HSE06 gives Rh on Ga's site in wurtzite GaN [P63mc] (charge 0, spin 1, about C3v symmetry, nucleus: Ga with 4 N at 1.92 to 1.95 Å, 3.22 Å from the atom with the most spin, mean of 6 alike) a ⁶⁹Ga quadrupole coupling constant of -5.74 MHz, a ηQ of 0.39, a net spin within the atom's Voronoi cell of 0.010 electrons, a PAW-sphere p spin population of the atom of 0.001 electrons and an atomic d spin population ρd (PAW sphere) of 0.006 electrons.